formula & case & theory & remark & total electron ionization cross section at 70 eV [Å²] & total electron ionization cross section at 100 eV [Å²] & total electron ionization cross section at 200 eV [Å²] & total electron ionization cross section at 500 eV [Å²] & total electron ionization cross section at 1000 eV [Å²] \\
\hline
gaseous InMe2Cl & name: chlorodimethylindium & binary-encounter-Bethe (BEB) theory on G0W0 levels//ωB97X-D3(BJ) & not checked against measurements & 14.5 & 14.0 & 11.1 & 6.61 & 4.04 \\
gaseous SiI(OMe) & name: iodo(methoxo)silicon & binary-encounter-Bethe (BEB) theory on G0W0 levels//ωB97X-D3(BJ) & not checked against measurements & 13.6 & 12.8 & 9.68 & 5.49 & 3.28 \\
gaseous SbCl2(NHtBu) & name: (tert-butylamido)dichloroantimony & binary-encounter-Bethe (BEB) theory on G0W0 levels//ωB97X-D3(BJ) & not checked against measurements & 25.3 & 24.2 & 18.7 & 10.8 & 6.45 \\
gaseous NiO & name: nickel monoxide & binary-encounter-Bethe (BEB) theory on G0W0 levels//ωB97X-D3(BJ) & not checked against measurements & 5.67 & 5.95 & 5.54 & 3.86 & 2.53 \\
gaseous SH(OiPr) & name: hydrido(isopropoxo)sulfur & binary-encounter-Bethe (BEB) theory on G0W0 levels//ωB97X-D3(BJ) & not checked against measurements & 14.3 & 14.0 & 11.1 & 6.48 & 3.92 \\
gaseous NbI2 & name: niobium diiodide & binary-encounter-Bethe (BEB) theory on G0W0 levels//ωB97X-D3(BJ) & not checked against measurements & 16.6 & 15.2 & 11.1 & 6.16 & 3.65 \\
gaseous OsS2 & name: osmium disulfide & binary-encounter-Bethe (BEB) theory on G0W0 levels//ωB97X-D3(BJ) & not checked against measurements & 13.8 & 13.0 & 9.93 & 5.66 & 3.39 \\
gaseous FeCp(OH) & name: (cyclopentadienyl)(hydroxo)iron & binary-encounter-Bethe (BEB) theory on G0W0 levels//ωB97X-D3(BJ) & not checked against measurements & 17.3 & 17.3 & 14.4 & 8.89 & 5.51 \\
gaseous V(SiMe3)Cl3 & name: trichloro(trimethylsilyl)vanadium & binary-encounter-Bethe (BEB) theory on Hartree-Fock orbitals with an ωB97M-V threshold & not checked against measurements & 23.2 & 22.5 & 17.8 & 10.4 & 6.30 \\
gaseous Zr(NHtBu)(OMe)3 & name: (tert-butylamido)trimethoxozirconium & binary-encounter-Bethe (BEB) theory on G0W0 levels//ωB97X-D3(BJ) & not checked against measurements & 34.3 & 33.7 & 27.1 & 16.1 & 9.79 \\
gaseous MoF(NH2) & name: amidofluoromolybdenum & binary-encounter-Bethe (BEB) theory on G0W0 levels//ωB97X-D3(BJ) & not checked against measurements & 9.93 & 9.83 & 8.10 & 4.93 & 3.03 \\
gaseous InCl(AsH3) & name: (arsine)chloroindium & binary-encounter-Bethe (BEB) theory on G0W0 levels//ωB97X-D3(BJ) & not checked against measurements & 14.0 & 13.1 & 10.1 & 5.86 & 3.55 \\
gaseous AsCl2(NEt2) & name: dichloro(diethylamino)arsine & binary-encounter-Bethe (BEB) theory on G0W0 levels//ωB97X-D3(BJ) & not checked against measurements & 24.7 & 23.7 & 18.4 & 10.6 & 6.36 \\
gaseous Me-amd & name: the neutral radical of the N,N'-dimethylacetamidinato ligand & binary-encounter-Bethe (BEB) theory on G0W0 levels//ωB97X-D3(BJ) & not checked against measurements & 15.4 & 15.0 & 12.0 & 7.08 & 4.30 \\
gaseous ReO2(OMe) & name: methoxodioxorhenium & binary-encounter-Bethe (BEB) theory on G0W0 levels//ωB97X-D3(BJ) & not checked against measurements & 12.3 & 12.4 & 10.4 & 6.42 & 3.97 \\
gaseous [AlMe2(OiPr)]2 & name: isopropoxodimethylaluminium dimer & binary-encounter-Bethe (BEB) theory on G0W0 levels//ωB97X-D3(BJ) & not checked against measurements & 39.6 & 38.4 & 30.2 & 17.6 & 10.6 \\
gaseous furan & - & binary-encounter-Bethe (BEB) theory on G0W0 levels//ωB97X-D3(BJ) & not checked against measurements & 10.6 & 10.4 & 8.43 & 5.02 & 3.07 \\